DFT results

We ran HSE06 hybrid DFT on the neutral Pd self-interstitial in Ir2PdZn4 [I4/mmm] (periodic cell with 28 atoms) and found that its average DOS within approximately ±0.4 eV of the Fermi level is 0.169 states/eV per atom.
We ran r2SCAN-L on a neutral H interstitial in ScRu6P4 [P-6m2] (33-atom cell) and found that its average DOS within approximately ±0.4 eV of the Fermi level is 0.433 states/eV per atom.
We ran r2SCAN+SOC on a neutral vacant Ru site (site 2 of 8) in ordered W0.75Mo0.25Ru3 [Pmm2] (periodic cell with 32 atoms) and found that its average DOS within approximately ±0.4 eV of the Fermi level is 0.948 states/eV per atom.
We ran DFT-LDA on Ir substituting for Ru in CaRuBN [P4/nmm] (12.5% Ir) and found that its average DOS within approximately ±0.4 eV of the Fermi level is 0.514 states/eV per atom.
We ran HISS on Mg3Au2In [Pmc21] and found that its average DOS within approximately ±0.4 eV of the Fermi level is 0.243 states/eV per atom.
When a neutral Fe antisite on the Gd site in GdFe2 [Fd-3m] (periodic cell with 24 atoms) is calculated with DFT (PBEsol), the average DOS within approximately ±0.4 eV of the Fermi level is 1.148 states/eV per atom, the spin polarization near the Fermi level is -29.98 %, the net spin magnetic moment per cell is 78.97 Bohr magnetons and the largest atomic spin magnetic moment is 6.750 Bohr magnetons.
When Tl2Fe3S4 [Ibam] is calculated with DFT-LDA, the average DOS within approximately ±0.4 eV of the Fermi level is 0.724 states/eV per atom.
We ran HISS on Ni5GaAs [P4/mmm] and found that its average DOS within approximately ±0.4 eV of the Fermi level is 0.128 states/eV per atom.
We ran SCAN+rVV10 on Pt5SSe8Te [P3m1] and found that its average DOS within approximately ±0.4 eV of the Fermi level is 0.237 states/eV per atom.
When As at the Te position (next to 3 Ti) in TiPtTe4 [P-3m1] (on 1 of 16 sublattice sites) is calculated with rVV10 (remark: doubtful), the average DOS within approximately ±0.4 eV of the Fermi level is 0.449 states/eV per atom.
We ran DFT-LDA on Ga at the Sn position (10-fold site) in Pt2Sn3 [P6_3/mmc] (x_Ga = 16.7%) and found that its average DOS within approximately ±0.4 eV of the Fermi level is 0.326 states/eV per atom.
When Ca2YPt9 [C2/m] is calculated with DFT (PBEsol), the average DOS within approximately ±0.4 eV of the Fermi level is 0.625 states/eV per atom.
When Ir at the Co position in CoNiCuSi [F-43m] (on 1 of 8 sublattice sites) is calculated with DFT (PBEsol), the average DOS within approximately ±0.4 eV of the Fermi level is 0.597 states/eV per atom.
When Ta at the Nb position in TiNb2Mo3 [P4/mmm] (on 1 of 8 sublattice sites) is calculated with r2SCAN+rVV10, the average DOS within approximately ±0.4 eV of the Fermi level is 1.018 states/eV per atom.
We ran OFR2 on C15 TaCo2 [Fd-3m] and found that its average DOS within approximately ±0.4 eV of the Fermi level is 1.442 states/eV per atom, its spin polarization near the Fermi level is -16.97 % and its largest atomic spin magnetic moment is 0.406 Bohr magnetons.
We ran r2SCAN meta-GGA on a neutral vacant Co site (site 1 of 4) in WCo4NiSi9 [R3m] (periodic cell with 45 atoms) and found that its average DOS within approximately ±0.4 eV of the Fermi level is 0.312 states/eV per atom.